formula, case, theory, Ga-As Wiberg bond order (bond to the leaving group), intrinsic atomic orbital charge on the central Ga [e], intrinsic atomic orbital charge on the leaving As [e]
the first intermediate in the aqueous cleavage of the Ga-As bond of Ga(OH)2(H2O)-AsH2 (a cluster model of GaAs) by H2SO4, "3 further explicit waters, etchant at 1 mol/L, its parts already together, a path on which the metal first binds the new group; at this point: with the bond whole and no new group other than water on the metal", ωB97M-V/SMD//B3LYP-D4, 0.60, 1.23, 0.37
second transition state in the aqueous cleavage of the Ga-As bond of Ga(OH)2(H2O)-AsH2 (a cluster model of GaAs) by acid hydrolysis with H3O⁺, "no further explicit waters, etchant at 1 mol/L, hydrolysis; at this point: Ga-As breaks", ωB97M-V/SMD//B3LYP-D4, 0.09, 1.43, 0.14
intermediate in the aqueous cleavage of the Ga-As bond of Ga(OH)2(H2O)-AsH2 (a cluster model of GaAs) by water, "3 further explicit waters, in pure water, hydrolysis; at this point: with the bond whole and no new group other than water on the metal", ωB97M-V/SMD//B3LYP-D4, 0.67, 1.20, 0.39
reaction intermediate for Ga–As bond cleavage by OH⁻ in the GaAs cluster model Ga(OH)2(H2O)-AsH2 in aqueous solution, "3 further explicit waters, etchant at 1 mol/L, hydrolysis; at this point: with the bond broken and no new group other than water on the metal", ωB97M-V/SMD//B3LYP-D4, 0.03, 1.37, -0.64